* tetragonal Al4CuRu (space group No. 123), +2.25% biaxial strain parallel to (001): WC calculated energy band gap 0.00 eV
* cubic AgBaSbSr (space group No. 216), with the lattice vectors of BaSrAgBi: LDA (remark: doubtful: the gap is so narrow that the bands may be crossed or inverted) calculated energy band gap 0.12 eV
* rock-salt TiC (space group Fm-3m), -1% uniaxial strain along [110]: LAK N(E) within ~0.2 eV of EF 0.118 states/eV per atom
* chalcopyrite CuInSe2 (space group No. 122): r²SCAN unit cell dimension a 5.804 angstrom, c-axis length 11.67 angstrom, ρ_calc 5.681 g cm⁻³, avg. NN distance rNN 2.472 angstrom, minimum first-shell distance around Cu 2.423 angstrom, largest Cu–ligand distance in the first coordination shell 2.423 angstrom; vs experiment: a = 5.782, c = 11.62 Å (tetragonal), density 5.77 g/cm³ (chalcopyrite)
* MgAl2SiO6 (space group R-3): MACE-MPA-0 (machine-learned potential) G_VRH 131.5 GPa, Young's modulus E in the Hill approximation 323.4 GPa, elastic stiffness constant C11 422.0 GPa, elastic stiffness constant C12 124.8 GPa, elastic stiffness constant C13 72.51 GPa, elastic stiffness constant C33 414.1 GPa
* monoclinic F (space group No. 14): evGW0@r²SCAN calculated minimum direct band gap 11.33 eV
* orthorhombic Al3Ti2W (space group No. 38): PBEsol N(E) within ~0.2 eV of EF 0.704 states/eV per atom
* orthorhombic FeMnSn (space group No. 62), -1.2% biaxial strain parallel to (001): PBEsol N(E) within ~0.4 eV of EF 0.795 states/eV per atom, spin polarisation of the electronic states near the Fermi level -35.74 %, maximum local spin moment 2.696 μB, strain energy Es 3.416 meV per atom, direction-averaged in-plane stress σip (positive for tension) -3.185 GPa